α-tin monoxide, (001) slab by r²SCAN+rVV10 -> specific surface energy 0.3 J/m2
ordered InTe0.5Se0.5 (R3m), (01-18) slab by r2SCAN meta-GGA (remark: may be polar) -> specific surface energy 0.3 J/m2
WB2S4 (P3m1), (0001) slab by r²SCAN+rVV10 -> specific surface energy 0.2 J/m2
ordered Hf0.2Ti0.8N (I4/mmm), (112) slab by r2SCAN meta-GGA -> specific surface energy 1.7 J/m2